Calculated properties

formula  symmetry  system  theory  result  measured
4H-carbon  -  -  PET-OMAD-S (machine-learned potential)  K_0 427 GPa  C (diamond, Fd-3m): bulk modulus = 442 GPa (isothermal)
Ta₂NbN₃  Pmm2  +3% uniaxial strain parallel to [010]  PBEsol  longest Ta bond length in the first coordination shell 2.174 Å; ⟨ε_⊥⟩ -0.751 %  -
Li₆S₂HBr  C2  -  optB88-vdW  directional harmonic mean hole mass ⟨1/m_h*⟩⁻¹ 1.376 m_0  -
SnSi3C4  P-43m  -1% uniaxial strain along [111]  PBE  total energy per atom referenced to zero strain 1.553 meV atom⁻¹; applied uniaxial stress (σ > 0 for tension) -4.240 GPa  -